[r²SCAN] a-InGaZnO4 cooled at a rate of 3 × 10¹² K/s, O atom (bonded to 1 In, 1 Ga and 2 Zn; 2.68 Å from the defect) at an O vacancy holding one H (charge -1; as H on metal; the missing O was bonded to 3 Ga; nearest metals Ga at 1.7 Å, Ga at 2.0 Å, Ga at 2.2 Å, Ga at 3.0 Å and Zn at 3.3 Å) (remark: not checked against measurements; a learned potential made the glass; metals trap two of the electrons, and in HSE06 such forms are almost never as stable as charge +1; without the cell's charged background, about 0.2 eV higher per unit of positive charge; with the core hole its sign may differ): initial-state ΔBE(O 1s) vs. the O mean in the defect-free film = 0.17 eV, initial-state O 1s core-level binding energy shift relative to the same atom in the defect-free structure = 0.01 eV
[r²SCAN] amorphous InGaZnO_x (In/Ga/Zn molar ratio 1/3/6), O atom (bonded to 1 In and 3 Zn; 2.99 Å from the defect) at an O vacancy with one H 4.2 Å away (charge -1; as H on metal; the missing O was bonded to 1 Ga and 3 Zn; the metals nearest to the vacant site are Zn at 1.4 Å, Zn at 1.4 Å, Zn at 1.6 Å, Zn at 3.4 Å and Zn at 3.4 Å) (remark: not checked against measurements; a learned potential made the glass; metals trap two of the electrons, and in HSE06 such forms are almost never as stable as charge +1; without the cell's charged background, about 0.2 eV higher per unit of positive charge; with the core hole its sign may differ): initial-state ΔBE(O 1s) vs. the O mean in the defect-free film = -0.26 eV, initial-state O 1s core-level binding energy shift relative to the same atom in the defect-free structure = -0.46 eV